Computed values

Compound	Symmetry	Case	Functional	Result
Ag1 As2 Bi3 Te2	P-4m2, tetragonal	-	revTPSS	DOS near E<sub>F</sub> (about ±0.2 eV) 0.331 states/eV per atom
Sc4Co	I4/m	-	GGA-PBEsol	DOS near E<sub>F</sub> (about ±0.2 eV) 1.215 states/eV per atom
Al1 Hf2 N5 Ti1 W1	Imm2, orthorhombic	uniaxial [010] strain of -1%	r²SCAN	DOS near E<sub>F</sub> (about ±0.2 eV) 0.357 states/eV per atom; E<sub>strain</sub> 1.781 meV per atom; longitudinal stress in uniaxial tension (+) or compression (−) -5.652 GPa
Ag1 Co1 In2 Ni2	Amm2, orthorhombic	-	GGA-PBEsol	DOS near E<sub>F</sub> (about ±0.2 eV) 0.847 states/eV per atom; near-E<sub>F</sub> spin polarization -41.90 %; maximum atom-resolved spin moment 1.747 Bohr magnetons